Calculated properties

- zinc(II) oxide, platinum incorporated on the zinc sublattice (Pt_Zn), charge -1, spin 1/2, about Cs symmetry, nucleus: Zn with 4 O at 1.96 to 1.97 Å, 5.02 Å from the atom with the most spin: DD-PBE0 on HSE06 geometries quadrupole coupling eQVzz/h of ⁶⁷Zn 0.77 MHz, net spin on the atom (in its Voronoi cell) 0.005 electrons
- IGZO (P2/m), gold incorporated on the gallium sublattice (Au_Ga), Ga and Zn ordered in rows, charge -1, spin 1/2, about Cs symmetry, nucleus: Zn with 5 O at 1.99 to 2.12 Å, 3.13 Å from the atom with the most spin, mean of 2 alike: r2SCAN on HSE06 geometries quadrupole coupling eQVzz/h of ⁶⁷Zn -11.5 MHz, net spin on the atom (in its Voronoi cell) -0.001 electrons
- alpha-Al2O3 (R-3c), C on O's site next to Zn on Al's site, charge +2, spin 1/2, about C1 symmetry, nucleus: Zn with 3 O at 1.85 to 2.13 Å and 1 C at 2.11 Å, part of the defect, 2.11 Å from the atom with the most spin: DD-PBE0 on HSE06 geometries quadrupole coupling eQVzz/h of ⁶⁷Zn -29.7 MHz, net spin on the atom (in its Voronoi cell) 0.046 electrons
- aluminum nitride, zinc-beryllium pair (Zn_Al–Be_Al), charge -1, spin 1/2, about Cs symmetry, nucleus: Zn with 4 N at 1.96 to 2.24 Å, part of the defect, 2.24 Å from the atom with the most spin: PBEsol on HSE06 geometries quadrupole coupling eQVzz/h of ⁶⁷Zn 46.2 MHz, net spin on the atom (in its Voronoi cell) 0.061 electrons
- gallium(III) nitride, zinc-boron pair (Zn_Ga–B_Ga), charge 0, spin 1/2, about C1 symmetry, nucleus: Zn with 4 N at 2.01 to 2.14 Å, part of the defect, 3.83 Å from the atom with the most spin: r2SCAN on HSE06 geometries quadrupole coupling eQVzz/h of ⁶⁷Zn 12.1 MHz, net spin on the atom (in its Voronoi cell) 0.000 electrons
- monoclinic gallia, zinc-silicon pair (Zn_Ga–Si_Ga), charge +1, spin 1/2, on the Ga site with 4 O at a mean 1.84 Å and the Ga site with 4 O at a mean 1.84 Å, about C1 symmetry, nucleus: Zn with 4 O at 1.88 to 2.02 Å, part of the defect, 2.02 Å from the atom with the most spin: PBEsol on HSE06 geometries quadrupole coupling eQVzz/h of ⁶⁷Zn -23.4 MHz, net spin on the atom (in its Voronoi cell) 0.014 electrons
- anatase titania, zinc incorporated on the titanium sublattice (Zn_Ti), charge -1, spin 1/2, about C2v symmetry, nucleus: Zn with 6 O at 2.01 to 2.21 Å, part of the defect, 2.21 Å from the atom with the most spin: r2SCAN on HSE06 geometries (remark: this charge is never the stable one) quadrupole coupling eQVzz/h of ⁶⁷Zn 11.2 MHz, net spin on the atom (in its Voronoi cell) 0.002 electrons
- bixbyite In2O3 (Ia-3), Sn on In's site next to Zn on In's site, charge +1, spin 1/2, on the In site with 6 O at a mean 2.19 Å and the In site with 6 O at a mean 2.19 Å, about C1 symmetry, nucleus: Zn with 4 O at 2.01 to 2.15 Å, part of the defect, 2.63 Å from the atom with the most spin: HSE06 (remark: a lower, rearranged state exists; the sign means little, as η is near 1) quadrupole coupling eQVzz/h of ⁶⁷Zn -9.74 MHz, field-gradient asymmetry η 0.98